formula & case & functional & remark & result \\
\hline
fluorinated ZnO(10-10) in the wurtzite structure, 11.9×10¹⁴ F/cm² & reaction Zn* + 2 F* + NMe3(g) → Zn vacancy + ZnF2(NMe3)(g) at a top Zn atom (originally bonded to 4 F and 1 O), A = 1.34 nm² per surface cell & HSE06-D3(BJ)//r²SCAN+rVV10 & not checked against measurements; the surface is metastable, as it has a lower form & ΔE$_{overall}$ per atom removed 1.56 eV \\
the gas-phase dissociative electron attachment e⁻ + HfF2(OH) → HfF2⁻ + OH & - & PBE0-D3(BJ)//ωB97X-D3(BJ) & not checked against measurements & thermochemical threshold E$_{th}$(0 K) 4.68 eV \\